Computed values

We ran DFT-HSE06 on N on O's site in amorphous In-Ga-Zn oxide (In:Ga:Zn = 2:1:2) (at an O site originally bonded to Ga at 1.78 Å, Ga at 1.91 Å, In at 2.15 Å, Fermi level at the conduction band minimum, against ½N2 and ½O2) (remark: a learned potential made the glass; not checked against measurements, and a related check on crystals missed; a single hole may be bound too weakly; one site in one model) and found that its formation energy (charge 0) is 4.88 eV.
We ran r²SCAN+rVV10//rev-vdW-DF2 on CHC adsorbed on Ru(10-15) (remark: the same calculation in rev-vdW-DF2 missed its lab check) and found that its formation energy (against CH4(g) and H2(g)) is 1.45 eV.
When N on O's site in amorphous InGaZnO4 of low density (4.75 g/cm³) (at an O site originally bonded to Zn at 2.06 Å, In at 2.07 Å, In at 2.09 Å, Fermi level at the conduction band minimum, against ½N2 and ½O2) is calculated with DFT-r2SCAN (remark: a learned potential made the glass; not checked against measurements, and a related check on crystals missed; a single hole may be bound too weakly; one site in one model), the formation energy (charge 0) is 4.15 eV.
When Rh(CH2CHCH2) adsorbed on the Rh(111) surface precovered with 11.9 × 10^14 O atoms/cm² (1.01 nm² cell) is calculated with RPBE//rev-vdW-DF2 (remark: the same calculation in rev-vdW-DF2 missed its lab check on clean surfaces; the layer rearranges into a higher form than its reference, and a lower one may exist), the formation energy (against Rh(s), CH4(g) and H2(g)) is 4.21 eV and the change in adsorption energy from the clean surface (positive if weaker) is 0.47 eV.